compound	symmetry	case	theory	remark	result
Al4P3As	Amm2	neutral P vacancy (site 2 of 2), 32-atom cell	DFT-PBEsol	-	total spin magnetic moment of the cell 0.988 Bohr magnetons; maximum local spin moment 0.066 Bohr magnetons
NaMnO2	P2/c, #13	neutral O interstitial, supercell size: 32 atoms	DFT-PBE	-	total spin magnetic moment of the cell 0.000 Bohr magnetons; maximum local spin moment 3.047 Bohr magnetons
MgZn3O4	P3m1	N substituting for O (site 1 of 4), 1 in 16	PBEsol0	doubtful	total spin magnetic moment of the cell 1 Bohr magnetons
In2GeSiO7	Cm	P substituting for O (site 1 of 5), 1 in 21	DFT-r2SCAN	-	total spin magnetic moment of the cell 1 Bohr magnetons; maximum local spin moment 0.358 Bohr magnetons
Sn2S3Se	P3m1, #156	Sb-for-Sn substitution (site 4 of 4), 1 in every 12 substituted	PBE+D3(BJ)	doubtful	total spin magnetic moment of the cell 0.102 Bohr magnetons; maximum local spin moment 0.016 Bohr magnetons
YAlO3	R-3c, #167	N-for-O substitution, doped with 8.33% nitrogen	DFT-PBE	-	total spin magnetic moment of the cell 1 Bohr magnetons; maximum local spin moment 0.523 Bohr magnetons
Mo2S2SeTe	P3m1, #156	As-for-Se substitution, 1 in every 4 substituted	PBE+D3(BJ)	doubtful: the moment doesn't fit the electron count, so bands are partly filled on this k-mesh	total spin magnetic moment of the cell 0.562 Bohr magnetons; maximum local spin moment 0.045 Bohr magnetons
Mg2TiGeO6	R3, #146	neutral Ti interstitial, supercell size: 40 atoms	DFT (LDA)	-	total spin magnetic moment of the cell 2 Bohr magnetons; maximum local spin moment 0.460 Bohr magnetons